Simulation summary

crystal, symmetry, system, functional, remark, result, observed
LiUN2, I41/amd, "(001) facet, thickness t = 8.3 Å", r²SCAN, -, conduction band minimum below the vacuum level 1.89 eV, -
La2CdZnAs2O2, P-4m2, "neutral As-site vacancy, 32-site supercell", r²SCAN, -, calculated largest spacing between adjacent energy levels near the Fermi level 0.485 eV; calculated gap between the highest occupied and lowest unoccupied levels 0.000 eV, -
Pb8Te, -, "film with its surfaces parallel to the (001) planes, ~10 Å thick, outermost Pb replaced by Sr", HSE, -, calculated electronic band gap 0.00 eV, -
calcium wolframate, C2/c, "Zr-for-Ca substitution, 1 in every 4 substituted", r²SCAN, doubtful, energy of substitution 2.11 eV, -
Cd7ZnSe5Te3, P3m1, "neutral O at an interstitial site, pure-element reservoirs, 48-atom supercell", HSE, -, formation energy 0.06 eV, -
Mo3RuCo2Si3, P3m1, "(11-20) facet, thickness t = 3.9 Å", GGA-PBEsol, -, γ_surf 2.27 J m⁻², -
ZrSnSiGeO8, I-4m2, -, r²SCAN, -, V/N 11.3 Å^3/atom, -
Y2CBr2, R-3m, "sheet, 1 layer", HSE06+D3, -, cleavage energy 0.19 J m⁻², -
Zn6Sb3AsO12, Pc, -, GGA-PBEsol, -, V/N 15.8 Å^3/atom, -
Ag9Cu, P4/m, -, DFT-LDA, doubtful: it includes the strain energy of another functional's geometry, formation energy 0.06 eV per atom, -
K2BeO2, P21/c, "(010) facet, thickness t = 8.6 Å", HSE, -, ionization energy 4.23 eV, -
BaMg5Ga2, Immm, -, mTASK, -, DOS within ~0.4 eV of E_F 0.332 states/eV per atom, -
corundum-type gallium sesquioxide, -, "(0001) facet, thickness t = 4.5 Å", PBEsol+D3, -, conduction band minimum below the vacuum level 3.74 eV, Ga2O3 (C2/m): electron affinity = 4 eV (approximate)
Nb2TaMo6, C2/m, -, HSE, doubtful: it includes the strain energy of another functional's geometry, formation energy -0.11 eV per atom, -
LiNbO3-type ZnSnO3, R3c, "V substituting for Sn, 1 in 8", r²SCAN, -, total magnetization of the cell 0.999 μ_B; maximum local spin moment 1.042 μ_B, -
Rh5Al, Cmmm, "(100) facet, thickness t = 11.3 Å", HSE, -, calculated electronic band gap 0.00 eV, -